gallium arsenide, Ir(i) defect, charge +2, spin 1/2, about Cs symmetry, nucleus: As with 4 Ga at 2.45 to 2.46 Å, 6.19 Å from the atom with the most spin, mean of 2 alike by r2SCAN on HSE06 geometries → C_Q(⁷⁵As) 9.52 MHz, site spin magnetisation (Voronoi-cell integration) 0.020 electrons
gallium nitride, Be(Ga)-As(N) pair, charge 0, spin 1/2, about Cs symmetry, nucleus: As with 1 Be at 2.28 Å and 3 Ga at 2.29 to 2.30 Å, part of the defect and with the most spin by hybrid DFT (HSE06) → C_Q(⁷⁵As) 214 MHz, EFG asymmetry parameter η 0.03, site spin magnetisation (Voronoi-cell integration) 0.464 electrons, site-projected net spin of s character (PAW sphere) 0.014 electrons, p-orbital spin population in the atom's PAW sphere 0.289 electrons